First-principles data

formula	symmetry	method	calculated energy band gap [eV]
NaLi2AlAs2	I-42d	DD-r²SCANH with spin-orbit coupling	2.4